Calculated properties

* bixbyite indium oxide (Ia-3, #206), Ni_In center, charge -1, spin 1, on the In site with 6 O at a mean 2.18 Å, about S6 symmetry, nucleus: In with 6 O at 2.11 to 2.25 Å, 3.81 Å from the atom with the most spin, mean of 6 alike: PBEsol on HSE06 geometries (remark: the isotropic part lacks core polarization) ¹¹⁵In isotropic hyperfine constant 16.0 MHz, b(¹¹⁵In) (A∥ = a + 2b) 1.04 MHz
* IGZO (P2/m, #10), V_Zn–Sn_Ga center, Ga and Zn ordered in rows, charge 0, spin 1/2, about C1 symmetry, nucleus: In with 6 O at 2.13 to 2.21 Å, 2.2 Å from the atom with the most spin: PBEsol on HSE06 geometries (remark: this charge is never the stable one; the isotropic part lacks core polarization) ¹¹⁵In isotropic hyperfine constant -114 MHz, b(¹¹⁵In) (A∥ = a + 2b) -0.85 MHz